First-principles data

r²SCAN run on TiBiSb in Fmmm finished: ⟨q_Bader⟩(Ti) = 1.08 e, ⟨q_Bader⟩(Bi) = -0.42 e, ⟨q_Bader⟩(Sb) = -0.66 e
r²SCAN run on Ga5Sn4 in I4/mmm finished: ⟨q_Bader⟩(Ga) = -0.04 e, ⟨q_Bader⟩(Sn) = 0.05 e
r²SCAN run on Ir2Mg2RhY3Zn in Amm2 finished: ⟨q_Bader⟩(Y) = 1.65 e, ⟨q_Bader⟩(Mg) = 1.45 e, ⟨q_Bader⟩(Rh) = -2.56 e, ⟨q_Bader⟩(Ir) = -2.57 e, ⟨q_Bader⟩(Zn) = -0.14 e
r²SCAN run on Sc2HfRh4Zn in R-3m finished: ⟨q_Bader⟩(Sc) = 1.58 e, ⟨q_Bader⟩(Hf) = 1.65 e, ⟨q_Bader⟩(Rh) = -1.25 e, ⟨q_Bader⟩(Zn) = 0.19 e
r²SCAN run on Y7Ni2S2 in Imm2 finished: ⟨q_Bader⟩(Y) = 1.22 e, ⟨q_Bader⟩(Ni) = -2.60 e, ⟨q_Bader⟩(S) = -1.66 e
r2SCAN+rVV10 run on C18H18INOS in P-1 finished: ⟨q_Bader⟩(C) = 0.09 e, ⟨q_Bader⟩(H) = 0.07 e, ⟨q_Bader⟩(O) = -1.16 e, ⟨q_Bader⟩(N) = -1.30 e, ⟨q_Bader⟩(S) = 0.35 e, ⟨q_Bader⟩(I) = -0.72 e
r²SCAN run on AlCa2InO5 in Cmc21 finished: ⟨q_Bader⟩(Ca) = 1.58 e, ⟨q_Bader⟩(In) = 1.88 e, ⟨q_Bader⟩(Al) = 2.56 e, ⟨q_Bader⟩(O) = -1.52 e
r²SCAN run on Au4Mg2SrY in R-3m finished: ⟨q_Bader⟩(Sr) = 1.41 e, ⟨q_Bader⟩(Y) = 1.78 e, ⟨q_Bader⟩(Mg) = 1.53 e, ⟨q_Bader⟩(Au) = -1.56 e
r2SCAN+U+rVV10 run on Br6Li2Mo in R-3 finished: ⟨q_Bader⟩(Li) = 0.91 e, ⟨q_Bader⟩(Mo) = 1.73 e, ⟨q_Bader⟩(Br) = -0.59 e
r²SCAN run on Ir4Mo5Ni in P4/mmm finished: ⟨q_Bader⟩(Mo) = 0.78 e, ⟨q_Bader⟩(Ni) = -0.49 e, ⟨q_Bader⟩(Ir) = -0.85 e
r²SCAN run on CsF6NaTh in P-3 finished: ⟨q_Bader⟩(Cs) = 0.93 e, ⟨q_Bader⟩(Na) = 0.91 e, ⟨q_Bader⟩(Th) = 3.04 e, ⟨q_Bader⟩(F) = -0.81 e
r2SCAN+U run on SrCuMg30O32 in P4/mmm finished: ⟨q_Bader⟩(Sr) = 1.46 e, ⟨q_Bader⟩(Cu) = 1.17 e, ⟨q_Bader⟩(Mg) = 1.74 e, ⟨q_Bader⟩(O) = -1.72 e